DFT results

Calculations on Mg6Ga3Si2Ge (C2) with PET-OMAD-S (machine-learned potential) yield a frequency of the lowest Γ-point optical mode (negative values denote imaginary frequencies) of 68.94 cm⁻¹.